First-principles data

We ran HSE06 on CaMgAgGaSe4 (I-4) and found that its polycrystalline transverse sound velocity is 1.670 km/s and its Debye characteristic temperature from elastic data is 185.2 K.
When TaWNi12Ga2 (I4/mmm) is calculated with SevenNet-0 (machine-learned potential), the polycrystalline transverse sound velocity is 2.426 km/s and the Debye characteristic temperature from elastic data is 357.6 K.
We ran MACE-MPA-0 (machine-learned potential) on Ni4PtFe2Mn (Amm2) and found that its polycrystalline transverse sound velocity is 2.857 km/s and its Debye characteristic temperature from elastic data is 413.8 K.
When Mg6SiCTe2 (Fm-3m) is calculated with PBEsol, the polycrystalline transverse sound velocity is 3.121 km/s and the Debye characteristic temperature from elastic data is 374.1 K.
When PdPt2CaSr3 (R3m) is calculated with PET-OMat-S (machine-learned potential), the polycrystalline transverse sound velocity is 1.649 km/s and the Debye characteristic temperature from elastic data is 180.8 K.
We ran PET-OMat-S (machine-learned potential) on Ni4PtPdCo8 (Pm) and found that its polycrystalline transverse sound velocity is 3.068 km/s and its Debye characteristic temperature from elastic data is 448.0 K.
When ZrRbKCl4Br2 (I-4) is calculated with MACE-MPA-0 (machine-learned potential), the polycrystalline transverse sound velocity is 1.009 km/s and the Debye characteristic temperature from elastic data is 103.2 K.
When SrMgZnF6 (P312) is calculated with SevenNet-0 (machine-learned potential), the polycrystalline transverse sound velocity is 2.697 km/s and the Debye characteristic temperature from elastic data is 369.3 K.
When CoPtNi2Al2 (P4mm) is calculated with PBEsol, the polycrystalline transverse sound velocity is 2.679 km/s and the Debye characteristic temperature from elastic data is 391.4 K.
We ran PET-OMat-S (machine-learned potential) on GaAl2Cu2NiZrSc2 (Amm2) (remark: doubtful: it relaxed to a cell whose proportions differ from the given one's by over 8%) and found that its polycrystalline transverse sound velocity is 2.860 km/s and its Debye characteristic temperature from elastic data is 374.8 K.
We ran MACE-MPA-0 (machine-learned potential) on Al3InO6 (Cm) and found that its polycrystalline transverse sound velocity is 4.105 km/s and its Debye characteristic temperature from elastic data is 615.9 K.
We ran MACE-MPA-0 (machine-learned potential) on Co9FeIn2N3 (P-3m1) and found that its polycrystalline transverse sound velocity is 3.135 km/s and its Debye characteristic temperature from elastic data is 470.0 K.
We ran PBEsol on SrRuNiO6 (P312) and found that its polycrystalline transverse sound velocity is 2.470 km/s and its Debye characteristic temperature from elastic data is 354.3 K.
We ran SevenNet-l3i5 (machine-learned potential) on Pt3CoNb4Ge4 (Pm) and found that its polycrystalline transverse sound velocity is 2.077 km/s and its Debye characteristic temperature from elastic data is 277.9 K.
We ran SevenNet-0 (machine-learned potential) on In4CuMn3 (I4/mmm) (remark: not the ground state) and found that its polycrystalline transverse sound velocity is 1.663 km/s and its Debye characteristic temperature from elastic data is 213.4 K.
When Zn3Mg3Ni4Sr2 (Cmmm) is calculated with HSE06, the polycrystalline transverse sound velocity is 2.469 km/s and the Debye characteristic temperature from elastic data is 309.5 K.